Relaxed structures from a DFT study of N on As's site at the As core of the 90° Shockley partial in BAs (F-43m)

They can include metastable forms and reference structures, such as a clean host or a free molecule. Learned potentials proposed many of the starting structures, and made any amorphous part.

The defect in the dipole's cell (As287B288N, charge -3, net moment 1 μB), relaxed in r2SCAN:
576
Lattice="16.5858 -16.6472 0.0114 18.557 16.6472 -0.0169 0 0 13.5337" pbc="T T T"
As 17.333 -14.209 0.019
B 19.243 -13.498 0.022
As 13.278 -11.462 0.007
As 19.154 -11.426 0.017
B 15.232 -10.748 0.014
B 21.069 -10.704 0.014
As 9.279 -8.705 0.007
As 15.2 -8.665 0.014
As 21.037 -8.653 0.014
B 17.158 -7.969 0.017
As 17.177 -5.892 0.021
As 22.974 -5.929 0.013
B 24.913 -5.296 0.025
B 7.26 -5.177 0.007
B 13.261 -5.18 0.012
B 19.138 -5.202 0.022
As 24.932 -3.275 0.034
As 7.194 -3.083 0.001
As 13.341 -3.09 0.017
As 19.217 -3.129 0.033
B 3.219 -2.433 0.02
B 15.355 -2.415 0.023
B 21.178 -2.445 0.034
As 15.573 -0.338 0.038
B 17.558 0.35 0.031
B 1 0.35 0.029
As 23.708 2.338 0.012
As 17.792 2.423 0.025
As 6.496 2.492 0.007
As 12.064 2.561 0.029
B 19.783 3.113 0.027
B 31.918 3.106 -0.008
B 14 3.187 0.016
As 14.075 5.239 0.009
As 19.89 5.189 0.017
B 16.02 5.911 0.01
B 21.876 5.866 0.017
As 16.051 7.972 0.003
As 21.908 7.952 0.007
B 23.879 8.642 0.004
B 12.185 8.673 -0.01
B 17.995 8.663 0.002
As 17.975 10.735 -0.004
As 23.862 10.741 -0.001
B 19.916 11.43 -0.003
As 19.84 13.507 -0.005
As 21.342 -0.371 0.05
As 2.997 -0.34 0.063
B 23.298 0.283 0.064
B 6.748 0.395 0.077
B 11.605 0.575 0.304
B 9.953 0.569 0.997
As 9.329 2.548 1.529
B 10.281 -5.132 1.649
As 10.305 -3.01 1.592
As 29.36 -0.478 1.644
B 7.364 5.975 1.646
As 14.401 -14.224 1.695
B 16.33 -13.508 1.705
As 16.236 -11.435 1.705
As 22.043 -11.394 1.696
B 12.253 -10.797 1.699
B 18.171 -10.733 1.707
As 12.235 -8.685 1.696
As 18.137 -8.661 1.707
As 23.933 -8.641 1.683
B 8.293 -7.982 1.701
B 14.209 -7.975 1.707
B 20.077 -7.962 1.707
B 25.876 -7.991 1.698
As 25.872 -5.965 1.707
As 8.292 -5.852 1.693
As 14.228 -5.88 1.711
As 20.093 -5.897 1.713
B 27.792 -5.273 1.695
B 16.21 -5.196 1.715
B 22.04 -5.218 1.709
As 22.108 -3.152 1.721
As 27.785 -3.234 1.696
As 4.248 -3.109 1.714
As 16.292 -3.114 1.725
B 24.059 -2.499 1.723
B 29.685 -2.51 1.678
B 6.203 -2.368 1.728
B 12.387 -2.353 1.69
B 18.278 -2.427 1.727
As 18.459 -0.35 1.741
As 24.193 -0.41 1.747
B 26.206 0.247 1.684
B 20.44 0.336 1.746
B 33.217 0.337 1.664
B 14.695 0.369 1.741
As 26.746 2.267 1.693
As 14.899 2.447 1.712
As 20.733 2.404 1.723
As 3.645 2.454 1.706
B 28.868 2.952 1.679
B 16.863 3.128 1.717
B 22.774 3.067 1.724
B 5.521 3.197 1.689
B 11.179 3.316 1.688
As 28.827 5.09 1.684
As 16.965 5.201 1.704
As 22.857 5.152 1.708
As 11.204 5.322 1.693
B 24.866 5.796 1.695
B 18.929 5.89 1.706
B 13.14 5.955 1.693
As 24.883 7.926 1.689
As 13.153 7.996 1.687
As 18.966 7.966 1.697
B 15.088 8.671 1.69
B 20.928 8.657 1.697
As 15.066 10.726 1.681
As 20.912 10.741 1.692
B 16.991 11.427 1.683
B 22.868 11.448 1.692
As 16.916 13.496 1.674
B 18.83 14.2 1.681
As 18.61 16.29 1.679
As 12.73 -0.28 1.776
B 3.973 0.374 1.766
As 6.04 -0.267 1.867
As 9.849 -0.236 3.032
B 9.406 -2.3 3.293
B 30.342 0.283 3.302
B 8.352 3.285 3.252
As 8.333 5.308 3.316
As 17.333 -14.207 3.397
B 19.243 -13.492 3.404
As 13.285 -11.458 3.39
As 19.154 -11.425 3.398
B 15.237 -10.746 3.395
B 21.073 -10.716 3.394
As 9.281 -8.702 3.391
As 15.205 -8.665 3.397
As 21.04 -8.659 3.396
B 11.249 -7.964 3.383
B 17.161 -7.969 3.399
B 22.971 -7.97 3.383
As 17.182 -5.892 3.404
As 22.976 -5.928 3.398
As 11.257 -5.843 3.369
B 24.914 -5.29 3.394
B 13.251 -5.163 3.403
B 19.142 -5.199 3.406
B 7.312 -5.121 3.395
As 24.94 -3.262 3.409
As 30.632 -3.188 3.371
As 13.308 -3.065 3.416
As 19.229 -3.127 3.413
As 7.3 -2.98 3.391
B 26.854 -2.599 3.411
B 3.201 -2.436 3.395
B 15.337 -2.407 3.42
B 21.194 -2.442 3.418
As 21.379 -0.368 3.432
As 32.321 -0.371 3.361
As 2.974 -0.342 3.408
B 0.996 0.352 3.381
B 17.548 0.352 3.448
As 23.726 2.338 3.435
As 17.795 2.425 3.414
As 29.986 2.355 3.358
As 12.026 2.49 3.378
As 6.473 2.561 3.396
B 25.826 2.962 3.426
B 19.789 3.113 3.414
B 31.93 3.112 3.366
B 13.975 3.153 3.398
As 25.851 5.087 3.408
As 14.061 5.223 3.388
As 19.895 5.191 3.4
B 27.842 5.817 3.382
B 16.012 5.898 3.393
B 21.885 5.868 3.399
B 10.252 5.981 3.378
As 10.253 8.006 3.386
As 16.045 7.964 3.383
As 21.917 7.96 3.389
B 23.898 8.649 3.384
B 12.191 8.666 3.38
B 17.99 8.658 3.386
As 12.18 10.703 3.377
As 17.97 10.73 3.376
As 23.892 10.769 3.379
B 14.101 11.404 3.377
B 19.91 11.426 3.379
As 19.831 13.503 3.373
B 15.94 14.189 3.364
As 26.683 -0.595 3.52
As 15.546 -0.331 3.464
B 23.352 0.277 3.467
B 11.791 0.4 3.45
B 6.931 0.565 3.695
B 8.574 0.561 4.405
As 9.191 2.529 4.93
As 10.292 -3.01 5.044
As 29.522 -0.407 5.027
B 7.372 5.965 5.033
As 14.404 -14.225 5.081
B 16.332 -13.509 5.09
As 16.237 -11.435 5.089
As 22.041 -11.384 5.094
B 12.282 -10.761 5.081
B 18.172 -10.734 5.091
As 12.252 -8.665 5.076
As 18.137 -8.662 5.092
As 23.938 -8.641 5.07
B 8.292 -7.985 5.086
B 14.22 -7.964 5.087
B 20.076 -7.965 5.09
B 25.874 -7.97 5.086
As 8.292 -5.858 5.083
As 14.238 -5.876 5.089
As 20.093 -5.902 5.096
As 25.874 -5.939 5.094
B 27.811 -5.286 5.086
B 16.219 -5.193 5.095
B 22.035 -5.224 5.092
B 10.275 -5.133 5.067
As 27.802 -3.259 5.087
As 22.108 -3.17 5.105
As 4.228 -3.126 5.079
As 16.307 -3.115 5.101
B 24.046 -2.531 5.104
B 29.672 -2.499 5.06
B 6.161 -2.372 5.08
B 18.294 -2.424 5.106
B 12.337 -2.348 5.128
As 24.336 -0.515 5.093
As 18.504 -0.35 5.124
B 20.489 0.337 5.13
B 33.267 0.34 5.05
B 3.85 0.37 5.116
As 26.994 2.303 5.107
As 14.883 2.447 5.102
As 20.741 2.407 5.109
As 3.64 2.461 5.086
B 16.858 3.125 5.1
B 22.766 3.075 5.11
B 28.961 3.062 5.071
B 5.524 3.218 5.091
B 11.129 3.188 5.064
As 28.881 5.149 5.071
As 11.176 5.25 5.066
As 16.962 5.2 5.088
As 22.856 5.157 5.095
B 24.86 5.812 5.093
B 13.119 5.92 5.079
B 18.929 5.886 5.089
As 24.88 7.933 5.082
As 13.142 7.975 5.076
As 18.965 7.963 5.079
B 15.085 8.652 5.073
B 20.926 8.651 5.079
As 15.07 10.707 5.063
As 20.907 10.734 5.071
B 16.994 11.421 5.067
B 22.86 11.436 5.069
As 16.926 13.493 5.056
B 18.843 14.199 5.066
As 18.655 16.294 5.067
As 5.803 -0.287 5.17
B 27.556 0.276 5.16
B 14.576 0.376 5.164
As 12.496 -0.256 5.253
As 8.679 -0.265 6.408
As 30.647 -3.207 6.741
B 9.136 -2.33 6.666
As 32.366 -0.373 6.74
B 30.422 0.292 6.71
B 8.348 3.266 6.664
As 8.324 5.296 6.721
B 14.107 11.391 6.748
B 15.95 14.183 6.744
As 17.338 -14.207 6.786
B 19.247 -13.494 6.789
As 13.29 -11.452 6.777
As 19.158 -11.422 6.784
B 15.241 -10.741 6.782
B 21.073 -10.698 6.781
As 9.283 -8.701 6.778
As 15.206 -8.659 6.782
As 21.044 -8.644 6.781
B 11.255 -7.975 6.766
B 17.163 -7.964 6.785
B 22.978 -7.953 6.766
As 11.271 -5.864 6.752
As 17.184 -5.887 6.789
As 22.991 -5.907 6.781
B 24.933 -5.25 6.792
B 7.259 -5.177 6.773
B 13.263 -5.178 6.78
B 19.147 -5.196 6.79
As 24.972 -3.209 6.804
As 7.193 -3.082 6.768
As 13.343 -3.089 6.784
As 19.234 -3.122 6.798
B 26.915 -2.585 6.794
B 3.221 -2.432 6.787
B 15.358 -2.413 6.791
B 21.203 -2.44 6.798
As 21.438 -0.371 6.814
As 3.004 -0.339 6.833
As 15.581 -0.337 6.809
B 23.455 0.274 6.82
B 1.013 0.352 6.8
B 6.746 0.395 6.844
B 17.573 0.35 6.806
As 23.752 2.332 6.785
As 17.798 2.424 6.794
As 30.003 2.358 6.766
As 6.495 2.493 6.774
As 12.063 2.561 6.796
B 25.85 2.912 6.8
B 19.79 3.11 6.797
B 31.941 3.118 6.766
B 13.998 3.188 6.783
As 25.862 5.07 6.781
As 14.074 5.241 6.775
As 19.893 5.187 6.784
B 27.845 5.816 6.764
B 16.02 5.911 6.776
B 21.879 5.863 6.784
B 10.25 5.966 6.755
As 10.251 8.001 6.762
As 16.051 7.971 6.768
As 21.909 7.951 6.774
B 23.879 8.643 6.768
B 12.189 8.666 6.772
B 17.995 8.663 6.768
As 12.178 10.71 6.776
As 17.977 10.733 6.761
As 23.862 10.742 6.763
B 19.917 11.43 6.763
As 19.843 13.507 6.762
As 27.103 -0.586 7.013
B 11.603 0.575 7.071
B 9.951 0.569 7.763
As 29.481 -0.527 8.31
As 9.328 2.547 8.296
B 10.281 -5.13 8.416
As 10.305 -3.009 8.359
B 29.716 -2.551 8.432
B 33.249 0.339 8.444
B 7.366 5.983 8.415
As 16.923 13.49 8.442
As 14.417 -14.223 8.468
B 16.341 -13.504 8.475
As 16.241 -11.432 8.473
As 22.046 -11.388 8.463
B 12.259 -10.795 8.468
B 18.176 -10.729 8.475
As 12.238 -8.682 8.464
As 18.142 -8.657 8.475
As 23.937 -8.63 8.452
B 8.293 -7.976 8.469
B 14.212 -7.973 8.474
B 20.082 -7.955 8.475
B 25.877 -7.972 8.469
As 14.231 -5.877 8.478
As 20.102 -5.891 8.48
As 25.878 -5.935 8.481
As 8.292 -5.848 8.46
B 27.801 -5.265 8.499
B 16.214 -5.193 8.482
B 22.05 -5.206 8.477
As 27.8 -3.221 8.517
As 4.248 -3.108 8.481
As 16.299 -3.112 8.49
As 22.123 -3.144 8.487
B 24.068 -2.482 8.501
B 6.203 -2.368 8.495
B 12.387 -2.353 8.456
B 18.29 -2.424 8.491
As 18.495 -0.351 8.508
As 12.729 -0.28 8.541
B 20.506 0.333 8.511
B 3.975 0.376 8.537
B 14.693 0.369 8.506
As 14.899 2.447 8.477
As 20.751 2.403 8.488
As 3.647 2.456 8.474
B 28.884 2.953 8.466
B 16.862 3.129 8.481
B 22.789 3.06 8.488
B 5.522 3.201 8.457
B 11.178 3.316 8.455
As 28.835 5.093 8.455
As 16.964 5.202 8.47
As 22.862 5.152 8.474
As 11.204 5.321 8.461
B 24.865 5.82 8.465
B 18.929 5.891 8.471
B 13.141 5.95 8.464
As 24.88 7.94 8.456
As 13.157 7.989 8.462
As 18.966 7.967 8.463
B 15.091 8.667 8.458
B 20.927 8.658 8.462
As 15.072 10.72 8.45
As 20.912 10.742 8.458
B 16.996 11.423 8.451
B 22.868 11.45 8.457
B 18.836 14.198 8.45
As 18.63 16.291 8.457
As 24.318 -0.428 8.564
As 6.04 -0.266 8.636
As 26.784 2.2 8.556
B 26.367 0.049 8.899
As 9.848 -0.236 9.798
B 8.352 3.286 10.018
B 11.249 -7.962 10.15
As 11.258 -5.841 10.136
As 30.64 -3.199 10.147
B 9.406 -2.3 10.059
As 32.304 -0.381 10.11
B 30.302 0.281 10.065
As 29.995 2.352 10.127
As 12.026 2.489 10.144
B 31.938 3.107 10.136
As 8.333 5.309 10.082
B 27.839 5.824 10.147
B 10.252 5.983 10.144
B 23.894 8.661 10.149
As 17.972 10.73 10.146
As 23.889 10.775 10.145
B 14.104 11.397 10.144
B 19.911 11.426 10.147
As 19.831 13.502 10.143
B 15.944 14.183 10.132
As 17.338 -14.206 10.169
B 19.247 -13.489 10.173
As 13.285 -11.462 10.158
As 19.158 -11.42 10.166
B 15.237 -10.748 10.163
B 21.079 -10.707 10.162
As 9.282 -8.697 10.158
As 15.204 -8.666 10.164
As 21.05 -8.645 10.163
B 17.162 -7.968 10.166
B 22.984 -7.946 10.151
As 17.183 -5.891 10.17
As 22.999 -5.892 10.166
B 13.251 -5.163 10.169
B 19.145 -5.198 10.172
B 24.946 -5.219 10.169
B 7.311 -5.118 10.162
As 24.987 -3.157 10.188
As 13.309 -3.065 10.181
As 19.233 -3.124 10.179
As 7.3 -2.978 10.158
B 3.201 -2.436 10.164
B 15.338 -2.406 10.184
B 21.202 -2.442 10.184
B 26.868 -2.223 10.169
N 26.875 -0.655 10.158
As 21.428 -0.372 10.222
As 2.976 -0.342 10.182
As 15.547 -0.331 10.223
B 0.999 0.353 10.159
B 11.79 0.4 10.216
B 17.551 0.352 10.202
As 17.795 2.426 10.175
As 23.744 2.356 10.206
As 6.473 2.561 10.163
B 25.821 3.019 10.184
B 19.788 3.114 10.173
B 13.975 3.15 10.165
As 25.845 5.119 10.167
As 14.063 5.219 10.156
As 19.894 5.192 10.163
B 16.013 5.898 10.16
B 21.881 5.871 10.161
As 10.253 8.008 10.152
As 16.046 7.964 10.152
As 21.916 7.963 10.153
B 12.193 8.661 10.154
B 17.991 8.658 10.153
As 12.183 10.698 10.154
B 23.448 0.287 10.26
B 6.931 0.565 10.463
B 8.574 0.562 11.172
B 27.381 0.063 11.399
As 9.192 2.529 11.696
As 14.397 -14.229 11.85
B 12.268 -10.777 11.846
As 12.245 -8.675 11.842
As 23.94 -8.638 11.835
B 25.875 -7.966 11.848
As 8.291 -5.856 11.849
B 27.791 -5.241 11.826
B 10.275 -5.132 11.833
As 27.772 -3.185 11.816
As 4.228 -3.126 11.848
As 10.292 -3.01 11.81
B 29.669 -2.501 11.826
B 6.162 -2.372 11.848
As 29.423 -0.436 11.751
B 33.223 0.335 11.822
As 26.951 2.227 11.76
B 28.927 3.021 11.819
B 11.13 3.187 11.83
As 28.861 5.125 11.831
As 11.177 5.248 11.831
B 24.85 5.839 11.847
B 13.121 5.916 11.846
B 7.373 5.967 11.799
As 24.874 7.947 11.844
As 13.144 7.969 11.842
As 18.965 7.963 11.846
B 15.084 8.654 11.842
B 20.926 8.652 11.845
As 15.068 10.711 11.835
As 20.907 10.735 11.839
B 16.992 11.423 11.836
B 22.86 11.437 11.837
As 16.92 13.495 11.83
B 18.838 14.199 11.835
As 18.631 16.292 11.834
B 16.328 -13.513 11.859
As 16.234 -11.438 11.857
As 22.041 -11.383 11.86
B 18.17 -10.736 11.858
As 18.135 -8.664 11.858
B 8.29 -7.981 11.851
B 14.215 -7.97 11.853
B 20.074 -7.966 11.856
As 14.235 -5.88 11.855
As 20.09 -5.905 11.862
As 25.872 -5.932 11.854
B 16.216 -5.196 11.86
B 22.031 -5.227 11.861
As 22.088 -3.176 11.878
As 16.303 -3.117 11.866
B 24.02 -2.55 11.894
B 18.29 -2.426 11.869
B 12.337 -2.348 11.894
As 18.488 -0.351 11.878
As 5.804 -0.287 11.939
B 20.464 0.34 11.882
B 3.853 0.37 11.886
B 14.574 0.375 11.926
As 14.883 2.445 11.867
As 20.729 2.411 11.868
As 3.642 2.461 11.855
B 16.857 3.124 11.863
B 22.75 3.084 11.869
B 5.525 3.218 11.859
As 16.962 5.2 11.854
As 22.849 5.167 11.857
B 18.928 5.887 11.854
As 24.263 -0.539 12.018
As 12.495 -0.256 12.017
As 8.68 -0.265 13.175
As 26.624 -0.577 13.309
B 9.137 -2.33 13.433
B 8.349 3.265 13.43
B 11.252 -7.979 13.531
B 22.969 -7.969 13.532
As 11.27 -5.866 13.517
As 30.626 -3.189 13.521
B 26.835 -2.58 13.525
As 32.283 -0.374 13.502
B 30.288 0.274 13.491
As 29.968 2.344 13.521
B 25.816 2.929 13.493
As 25.848 5.075 13.509
As 8.325 5.294 13.486
B 27.835 5.81 13.522
B 10.25 5.964 13.518
As 10.251 7.998 13.522
As 12.169 10.723 13.517
B 14.097 11.405 13.516
B 15.932 14.189 13.514
